Computed values

Q: What does HSE give for monoclinic ordered Cs₀.₂₅Rb₀.₇₅Br₂ (Cm, No. 8)?
A: The mean Cs–neighbor distance (8 nearest neighbors) is 3.711 angstrom and the mean Rb–neighbor distance (8 nearest neighbors) is 3.641 angstrom.